Simulation summary

Crystal & Method & Remark & ΔEv (first layer relative to the second layer) [eV] \\
\hline
β-Ga2O3/β-Al1.25In0.5Ga0.25O3 heterostructure (substrate: β-Ga2O3(−201)) & a dielectric-dependent hybrid+SOC & this method failed a lab check: barrier for holes & -0.088 \\